DFT results

PtSnNb2S8 (platinum tin niobium sulfide) (Pm), two-dimensional (2D) nanosheet, 1-layer-thick film by r²SCAN -> DOS within ~0.2 eV of EF 0.332 states/eV per atom
ZrTiSn (P4/nmm), (100) surface, 9.9 Å film by GGA-PBEsol -> DOS within ~0.2 eV of EF 1.396 states/eV per atom
Zr2InAl (P4/mmm), (110) surface, 6.5 Å film by LDA -> DOS within ~0.2 eV of EF 0.995 states/eV per atom
Ca5Zn4Ge (calcium zinc germanide), slab model of the (110) surface, approximately 10 Å thick, indexed in the unit cell of the ordered structure by GGA-PBEsol -> DOS within ~0.2 eV of EF 0.768 states/eV per atom
Rh5Pt2 intermetallic (I4/mmm) by SOGGA -> DOS within ~0.2 eV of EF 1.485 states/eV per atom
Cu5Ge (copper germanide) (C2/m), (100) face, 7.6-Å-thick slab by r2SCAN+SOC (remark: doubtful) -> DOS within ~0.2 eV of EF 0.256 states/eV per atom
HfPdNiAl intermetallic (P6_3mc) by OFR2 -> DOS within ~0.2 eV of EF 0.584 states/eV per atom
HfRhCuZn (F-43m), (110) surface, 10.9 Å film by r²SCAN -> DOS within ~0.2 eV of EF 0.645 states/eV per atom
CdSnSeTe (R3m), two-dimensional (2D) nanosheet, 4-layer stack by r2SCAN+rVV10 -> DOS within ~0.2 eV of EF 0.112 states/eV per atom
Ti4RhAg intermetallic (P4/mmm), (110) face, 8.5-Å-thick slab by GGA-PBEsol -> DOS within ~0.2 eV of EF 1.265 states/eV per atom
NbPt2 intermetallic (Immm), (110) face, 4.6-Å-thick slab by HSE -> DOS within ~0.2 eV of EF 0.428 states/eV per atom
Mo6Ag intermetallic (Fmmm), (010) face, 10.9-Å-thick slab by r²SCAN -> DOS within ~0.2 eV of EF 0.689 states/eV per atom
ScFeAl2 intermetallic (P4/mmm), (110) face, 6.2-Å-thick slab by rMS-RPBEl -> DOS within ~0.2 eV of EF 0.720 states/eV per atom, maximum local spin moment 2.308 μB
(010) PdCo3SiGe3 surface (Cm), 7.1-Å-thick slab by GGA-PBEsol -> DOS within ~0.2 eV of EF 0.692 states/eV per atom
SrRuP (strontium ruthenium phosphide) (P4/nmm), (100) face, 4.0-Å-thick slab by r2SCAN+SOC -> DOS within ~0.2 eV of EF 0.815 states/eV per atom
Pd6Cu5Ge (palladium copper germanide), slab model of the (010) surface, approximately 13 Å thick, indexed in the unit cell of the ordered structure by HSE -> DOS within ~0.2 eV of EF 0.210 states/eV per atom
SrAuBi2 intermetallic, slab model of the (100) surface, thickness t ≈ 7 Å (ordered-cell indices), Ca substitution at the outermost Sr sites by GGA-PBEsol -> DOS within ~0.2 eV of EF 0.586 states/eV per atom
W4Mo2C3 (tungsten molybdenum carbide) (Cm), (010) face, 18.0-Å-thick slab by LDA -> DOS within ~0.2 eV of EF 0.658 states/eV per atom
BaAu2InSn intermetallic (I-4m2), (100) face, 4.6-Å-thick slab by GGA-PBEsol (remark: doubtful) -> DOS within ~0.2 eV of EF 0.620 states/eV per atom
ScGeSe3 (Cmc2_1) by vdW-DF2 -> DOS within ~0.2 eV of EF 0.434 states/eV per atom
BaPd2Au intermetallic (R-3m), (11-20) face, 11.6-Å-thick slab by HSE -> DOS within ~0.2 eV of EF 0.291 states/eV per atom
PdCu2Sn2 intermetallic (P-6m2), (11-20) face, 6.6-Å-thick slab by GGA-PBEsol -> DOS within ~0.2 eV of EF 0.461 states/eV per atom
Fe5Co6Si (iron cobalt silicide) (Immm), (001) face, 5.9-Å-thick slab by HSE12s -> DOS within ~0.2 eV of EF 0.142 states/eV per atom, spin polarization near EF 32.65 %, maximum local spin moment 3.521 μB
Ca3IrAl3Si2 (calcium iridium aluminum silicide) (P-62m), (10-10) face, 11.8-Å-thick slab by rMS-RPBEl -> DOS within ~0.2 eV of EF 0.575 states/eV per atom
Co4ZnGa3 intermetallic (P4/mmm), (110) face, 6.0-Å-thick slab by HISS -> DOS within ~0.2 eV of EF 0.224 states/eV per atom, spin polarization near EF -0.55 %, maximum local spin moment 1.804 μB
CoPdSb2 (cobalt palladium antimonide) (P-3m1), (10-10) face, 6.8-Å-thick slab by HISS -> DOS within ~0.2 eV of EF 0.401 states/eV per atom
CaMgLa2 intermetallic (P4/mmm), (110) face, 14.1-Å-thick slab by GGA-PBEsol -> DOS within ~0.2 eV of EF 1.162 states/eV per atom
(100) AuAsTe surface (C2/m), 17.7-Å-thick slab by GGA-PBEsol (remark: doubtful) -> DOS within ~0.2 eV of EF 0.364 states/eV per atom
Ti2Pt2Pd (P4/mbm), (100) surface, 14.6 Å film by LDA -> DOS within ~0.2 eV of EF 0.948 states/eV per atom
Ir2Co2NiAl5 intermetallic (P2/m) by GGA-PBEsol -> DOS within ~0.2 eV of EF 0.415 states/eV per atom, isotropic shear modulus μ (Hill approximation) 104.0 GPa, Hill-averaged Young's modulus 267.6 GPa, Hill-averaged Poisson ratio 0.286, polycrystalline longitudinal elastic wave velocity vl 6.073 km s⁻¹, transverse sound velocity vt of the polycrystalline aggregate 3.323 km s⁻¹
ScPd4Au5 intermetallic (P-1), (001) face, 12.1-Å-thick slab by r2SCAN+SOC -> DOS within ~0.2 eV of EF 0.337 states/eV per atom
WIrRh intermetallic (P2_1/m), (010) face, 10.8-Å-thick slab by HISS -> DOS within ~0.2 eV of EF 0.582 states/eV per atom